[r2SCAN+rVV10] Si(100)-p(2×2) (clean, buckled dimers), band of the antisymmetric C-H stretch of CH3 bonded to N (the higher in wavenumber of 2 such; 9 modes per cell) at the reacting site after the step HfCp(NMe2)3 → Hf(C5H5)(NMe2)2* + NMe2*, computational cell 1.2 nm² in area (remark: not checked against measurements; the product may have lower forms): out-of-plane IR intensity per cell = 30 km/mol